crystal	system	method	remark	net spin magnetic moment in charge state -1 [Bohr magnetons]	nearest Si–Si spacing across the vacancy for q = -1 [Å]	peak single-atom spin from Hirshfeld population analysis, on Si, in the -1 charge state [Bohr magnetons]
Ge vacancy near the interface in a HfO2/SiO2/Si0.75Ge0.25(001) stack, Si0.75Ge0.25 strained to Si	depth 1.7 Å in Si0.75Ge0.25 from interface 4, the lower (001) Si0.75Ge0.25 face in contact with SiO2, bonded to 4 Si	hybrid DFT (HSE06)	one site in one model; the defect moves or rebonds away from this site	1	2.42	0.33